DFT results

r²SCAN molecular dynamics run on Si(111), with one H on each top Si atom, then modified (H replaced by Cl: 5.2 per nm²), recoil ejection of SiCl from the surface, kick along the outward normal to the group SiCl as a whole, which has 3 Si-Si bonds to the surface and whose Si lies 2.07 Å below the highest atom, 1.15 nm² cell at 0 K, one trajectory after a recoil of 8.998 eV finished: normal translational energy of SiCl at t = 9.94 fs = 8.10 eV, normal translational energy of SiCl at t = 20.82 fs = 6.01 eV, normal translational energy of SiCl at t = 35.24 fs = 3.54 eV, normal translational energy of SiCl at t = 50.64 fs = 2.28 eV, normal translational energy of SiCl at t = 72.64 fs = 1.42 eV, normal translational energy of SiCl at t = 99.04 fs = 0.94 eV